DFT results

Within transition-state theory on rev-vdW-DF2//r2SCAN+rVV10, the reaction HfCl4 → HfCl3* + Cl* at a full inhibitor layer of hexafluoroacetylacetone (enol) (bound by Hhfac → C5HO2F6* + ½ H2; 2.0 per nm²), less one molecule per cell, on bare tungsten(110) (1.48 nm² slab cell, gas phase at 10 Pa) (remark: not checked against measurements; with estimated vibrations) is found to have a log10(k_rev/s⁻¹) at 250 °C of 10.8 and a log10 of the site-normalized forward reaction rate in s⁻¹ at 250 °C, treating the reaction as irreversible of 4.1.
The reaction O-H* + MoF6 → O-MoF5* + HF at a full inhibitor layer of bis(dimethylamino)dimethylsilane (bound by SiMe2(NMe2)2 + H* → SiC4H12N* + C2H7N; 2.1 per nm²), less one molecule per cell, on OH-terminated amorphous SiO₂ (4.1 OH nm⁻²) (1.45 nm² slab cell, gas phase at 10 Pa) was studied in transition-state theory on r2SCAN+rVV10 (remark: not checked against measurements; one patch of a glass that a learned potential made; the reference layer relaxed to a lower form; the slab has a lower form; with estimated vibrations), where its log10(k_rev/s⁻¹) at 400 °C equals 7.4 and its log10 of the reactive sticking coefficient at 400 °C equals -7.1.
Within transition-state theory on optB88-vdW//r2SCAN+rVV10, the reaction Si2Cl6 → SiCl3* + SiCl3* on clean TiN (100) facet (1.16 nm² slab cell, gas phase at 10 Pa) (remark: r2SCAN+rVV10 missed its lab check on sticking probabilities; with estimated vibrations) is found to have a log10(k_rev/s⁻¹) at 250 °C of 6.9.
Within transition-state theory on rev-vdW-DF2//r2SCAN+rVV10, the reaction O-H* + Hf(NEtMe)4 → O-Hf(NEtMe)3* + HNEtMe (Hf(NEtMe)4 = tetrakis(ethylmethylamido)hafnium) at a full inhibitor layer of (dimethylamino)trimethylsilane (bound by SiMe3(NMe2) + H* → SiC3H9* + C2H7N; 2.5 per nm²), less one molecule per cell, on OH-terminated amorphous HfO₂ (6.7 OH nm⁻²) (1.19 nm² slab cell, gas phase at 10 Pa) (remark: not checked against measurements; one patch of a glass that a learned potential made; the top may be a constrained point on the way into the layer; with estimated vibrations) is found to have a log10(k_rev/s⁻¹) at 250 °C of 3.9 and a log10 of the reactive sticking coefficient at 250 °C of -12.0.
Within transition-state theory on r2SCAN+rVV10, the reaction [C2H3O2]* + Hf(MeCp)2Me(OMe) → Me* + [C2H3O2]Hf(MeCp)2(OMe)* (Hf(MeCp)2Me(OMe) = methoxo(methyl)bis(methylcyclopentadienyl)hafnium) at a full inhibitor layer of acetic acid (bound by AcOH → C2H3O2* + ½ H2; 6.7 per nm²) on bare Cu(111) (1.48 nm² cell, gas at 10 Pa) (remark: not checked against measurements; a higher saddle may lie on the way; a product has no bond to the surface, and might desorb; an unconfirmed saddle; with estimated vibrations) is found to have a log10(k_rev/s⁻¹) at 250 °C of -14.4.
The reaction MoO2Cl2 → MoO2Cl2* (between the inhibitors) at a full inhibitor layer of trimethoxy(propyl)silane (bound by Si(nPr)(OMe)3 → SiC5H13O2* + CH2O* + ½ H2; 2.0 per nm²) on bare Mo(110) (1.54 nm² cell, gas at 10 Pa) was studied in transition-state theory on r2SCAN+rVV10 (remark: not checked against measurements; from a constrained structure, not a true saddle; the top may be a constrained point on the way into the layer; with estimated vibrations), where its log10(k_rev/s⁻¹) at 400 °C equals -9.4 and its log10 of the reactive sticking coefficient at 400 °C equals 0.0.
The reaction [C2H3O2]* + Hf(MeCp)2Me2 → Me* + [C2H3O2]Hf(MeCp)2Me (Hf(MeCp)2Me2 = dimethylbis(methylcyclopentadienyl)hafnium) at a full inhibitor layer of acetic acid (bound by AcOH + NH2* → C2H3O2* + NH3; 4.3 per nm²), less one molecule per cell, on a-Si₃N₄ slab terminated by NH₂ (4.3 nm⁻²) and NH (4.3 nm⁻²) (1.16 nm² slab cell, gas phase at 10 Pa) was studied in transition-state theory on r2SCAN+rVV10 (remark: not checked against measurements; from a constrained structure, not a true saddle; its edge-sharing tetrahedra may be unusually reactive; one patch of a glass that a learned potential made; the slab has a lower form; with estimated vibrations), where its log10(k_rev/s⁻¹) at 250 °C equals -10.3 and its log10 of the reactive sticking coefficient at 250 °C equals -15.0.
Within transition-state theory on optB88-vdW//r2SCAN+rVV10, the reaction HfCp(NMe2)3 → C11H22HfN3* + H* (by C-H scission; HfCp(NMe2)3 = (cyclopentadienyl)tris(dimethylamido)hafnium) at a full inhibitor layer of methanethiol (bound by MeSH → CH3S* + ½ H2; 6.3 per nm²) on bare ruthenium(0001) (1.57 nm² slab cell, gas phase at 10 Pa) (remark: not checked against measurements; a product has no bond to the surface, and might desorb; an unconfirmed saddle; the inhibitors move aside, over an unknown barrier; with estimated vibrations) is found to have a log10(k_rev/s⁻¹) at 250 °C of 8.9.
The reaction MoOCl4 → MoOCl3* + Cl* on clean a-Al₂O₃ surface (1.11 nm² slab cell, gas phase at 10 Pa) was studied in transition-state theory on r2SCAN+rVV10 (remark: this method missed its lab check on sticking probabilities; one patch of a glass that a learned potential made), where its log10(k_rev/s⁻¹) at 250 °C equals -3.3 and its log10 of the reactive sticking coefficient at 250 °C equals 0.0.
Within transition-state theory on ωB97M-V//r2SCAN+rVV10, the reaction O-H* + SiMe3(NMe2) → O-SiMe3* + HNMe2 (SiMe3(NMe2) = (dimethylamino)trimethylsilane) on hydroxylated monoclinic ZrO₂(1̄11) facet bearing 4.5 bridging OH groups per square nanometer (1.33 nm² slab cell, gas phase at 10 Pa) (remark: r2SCAN+rVV10 missed its lab check on sticking probabilities) is found to have a log10(k_rev/s⁻¹) at 250 °C of -1.5 and a log10 of the reactive sticking coefficient at 250 °C of -5.1.
Within transition-state theory on optB88-vdW//r2SCAN+rVV10, the reaction Ru(EtCp)2 → C14H17Ru* + H* (by C-H scission; Ru(EtCp)2 = bis(ethylcyclopentadienyl)ruthenium) at a full inhibitor layer of ethanol (bound by EtOH → C2H5O* + ½ H2; 5.4 per nm²) on bare Co(0001) (1.47 nm² cell, gas at 10 Pa) (remark: not checked against measurements; a product has no bond to the surface, and might desorb; an unconfirmed saddle; the inhibitors move aside, over an unknown barrier; with estimated vibrations) is found to have a log10(k_rev/s⁻¹) at 250 °C of 6.1.
Within transition-state theory on r2SCAN+rVV10, the reaction MoO2Br2 → MoO2Br* + Br* (with one of the surface's OH pulled off it and onto the Mo) on Cu2O(100) with 5.6 bridging OH per nm² (a model of copper's native oxide) (1.43 nm² cell, gas at 10 Pa) (remark: this method missed its lab check on sticking probabilities) is found to have a log10(k_rev/s⁻¹) at 250 °C of 4.6.
The reaction OH* + Hacac → acac* + H2O (Hacac = acetylacetone (enol)) on amorphous WO3 with 4.1 OH per nm² (a model of tungsten's native oxide) (1.46 nm² cell, gas at 10 Pa) was studied in transition-state theory on rev-vdW-DF2//r2SCAN+rVV10 (remark: this method missed its lab check on sticking probabilities; one patch of a glass that a learned potential made; other bonds change too; with estimated vibrations), where its log10(k_rev/s⁻¹) at 250 °C equals 10.3.
The reaction [C2H3O2]* + MoCl5 → Cl* + [C2H3O2]MoCl4* at a full inhibitor layer of acetic acid (bound by AcOH → C2H3O2* + ½ H2; 7.2 per nm²), less one molecule per cell, on bare platinum(111) (1.67 nm² slab cell, gas phase at 10 Pa) was studied in transition-state theory on rev-vdW-DF2//r2SCAN+rVV10 (remark: not checked against measurements; a product has no bond to the surface, and might desorb; each molecule is taken to wait as the bound ion; with estimated vibrations), where its log10(k_rev/s⁻¹) at 400 °C equals 3.8.